Computed values

formula & symmetry & case & functional & remark & electron affinity χ [eV] & lab value \\
\hline
(100) RaAg2SnSe4 surface & No. 23 & 10.5 Å slab & r²SCAN & doubtful: the cells may differ in a second way, such as a distortion that only some of them made, so their differences needn't come from the stated change & 4.20 & - \\
Tl2HfSe3 & No. 11 & sheet, 2L & r2SCAN+rVV10 & - & 3.19 & - \\
(11-20) Y2CN2O2 surface & No. 164 & 7.4 Å slab & HSE12 & - & 1.16 & - \\
weissbergite (TlSbS2) & P-1 & (001) surface, 11.2 Å film & HSE06 & - & 3.31 & - \\
UWO4F4 & - & sheet & HISS & - & 6.94 & - \\
W2SeTe3 & No. 10 & sheet, 1 layer thick & rVV10 & doubtful & 3.91 & - \\
CsO (cesium peroxide) & No. 64 & (110) surface, 15.9 Å slab & LDA & - & 1.09 & - \\
TlCdSb & - & (010) film, about 10 Å thick, with In for the outermost Tl & vdW-DF-C09 & - & 3.92 & - \\
(101) PtTe surface & No. 131 & 10.2 Å slab & r2SCAN+SOC & - & 4.97 & - \\
(100) Li2AcBS4 surface & No. 121 & 9.5 Å slab & r2SCAN+D3(BJ)-ATM & - & 3.88 & - \\
(001) PbBiO2F surface & No. 11 & 14.4 Å slab & r2SCAN+rVV10 & - & 2.17 & - \\
Sr2NbN3 & C2/c & (001) surface, 6.2 Å film & r2SCAN+SOC & - & 1.96 & - \\
InGaSe2 & No. 156 & sheet, 1 layer thick & rev-vdW-DF2 & doubtful & 4.55 & - \\
(001) MoInO4 surface & No. 14 & 7.3 Å slab & TASK & - & 4.63 & - \\
(11-20) InMnVF6 surface & No. 149 & 8.2 Å slab & PBEsol & - & 4.32 & - \\
(010) K2HgCl4 surface & No. 12 & 10.4 Å slab & TASK & - & 3.71 & - \\
(010) Mg2ZnO3 surface & No. 40 & 11.9 Å slab & MS1 & - & 3.10 & - \\
LuScS2Br2 & - & I dopant on a Br site (I_Br) (next to 2 Lu) in a sheet, sublattice concentration 1/12 & PBEsol & doubtful & 4.55 & - \\
(001) Sc3Ga2N5 surface & No. 71 & 7.7 Å slab & HSE06 & - & 2.35 & - \\
ZrS3 & - & sheet & LDA & - & 5.15 & - \\
(10-10) wurtzite cadmium telluride surface & No. 186 & 11.9 Å slab & PBEsol & - & 4.01 & CdTe (F-43m): electron affinity 4.28 eV (p-type) \\
(100) Zn2GaNO2 surface & No. 36 & 9.6 Å slab & PBEsol & - & 4.25 & - \\
CdI2 (cadmium iodide) & - & Te dopant on an I site (Te_I) in a sheet, sublattice concentration 1/24 & HSE06 & - & 6.00 & - \\
Pb2O3 & Pnma & (001) surface, 11.7 Å film & WC & doubtful: the cells may differ in a second way, such as a distortion that only some of them made, so their differences needn't come from the stated change & 3.88 & - \\
CaPb2Br6 & - & S dopant on a Br site (S_Br) (next to 3 Pb) in a sheet, sublattice concentration 1/18 & PBEsol & - & 6.38 & - \\
SrBiO3 & R-3 & (11-20) surface, 6.1 Å film & HSE06 & - & 3.79 & - \\
Cs2GeCl5Br & I4mm & (100) surface, 11.0 Å film & HISS & - & 4.19 & - \\
(101) scheelite zirconium germanate surface & - & 4.4 Å slab & HSE06 & - & 3.08 & - \\
Al2SSe2 & Imm2 & (110) surface, 10.8 Å film & HSE06 & - & 3.76 & - \\
SnTeS4 & - & neutral Te monovacancy (V_Te) in a sheet, 36-atom supercell & r²SCAN & - & 6.23 & - \\
ScNbO4 (scandium niobate) & No. 15 & (010) surface, 10.5 Å slab & GAM & doubtful: the cells may differ in a second way, such as a distortion that only some of them made, so their differences needn't come from the stated change & 3.04 & - \\
PbZnTe2 & No. 156 & sheet, 2L & LDA & doubtful & 4.51 & - \\